{"compound": "IrPt3Sb8", "space_group": "R-3", "system": "(0001) surface, 11.2 Å film", "method": "DFT (PBEsol)", "remark": "doubtful", "density of electronic states g(E) within roughly 0.2 eV on either side of the Fermi level [states/eV per atom]": 0.479}
{"compound": "triclinic ordered Ba4Si0.5Ge0.5Br4", "space_group": "P-1", "method": "DFT (PBEsol)", "formation energy [eV per atom]": -1.7}
{"compound": "tetragonal FeCoPt4Ni4", "space_group": "P4mm", "system": "(110) surface plane, 3.8 Å thick film", "method": "HISS", "remark": "doubtful: the cells may be in different spin or electronic states, so their differences needn't come from the stated change", "net magnetization [Bohr magnetons per atom]": 1.1}
{"compound": "monoclinic Ba2OsHO6", "space_group": "Cm", "method": "DFT (PBEsol)", "remark": "not the ground state; doubtful: the moment doesn't fit the electron count, so bands are partly filled on this k-mesh", "max. atomic spin moment m_s [Bohr magnetons]": 0.397}
{"compound": "tetragonal TiBi", "space_group": "P4/nmm", "system": "two-dimensional structure, thickness of 2 layers", "method": "r2SCAN+D3(BJ)", "average nearest-neighbor distance ⟨d_NN⟩ [Å]": 2.893, "z_max − z_min of the atomic positions [Å]": 12.47, "mean interlayer distance [Å]": 7.884}
{"compound": "orthorhombic cobalt phosphosulfide", "space_group": "Pmn2_1", "system": "(110) surface plane, 13.3 Å thick film", "method": "hybrid DFT (HSE06)", "remark": "doubtful: it includes the strain energy of another functional's geometry", "surface energy σ [J/m^2]": 1.2}
{"compound": "tetragonal La4Cu2O", "space_group": "I4/mmm", "system": "neutral missing O atom, 35-atom simulation cell", "method": "hybrid DFT (HSE06)", "density of electronic states g(E) within roughly 0.4 eV on either side of the Fermi level [states/eV per atom]": 0.719}
{"compound": "orthorhombic BaLaAuTe3", "space_group": "Cmcm", "method": "DFT (PBEsol)", "calculated largest gap near E_F [eV]": 0.732, "calculated occupied-unoccupied gap [eV]": 0.732}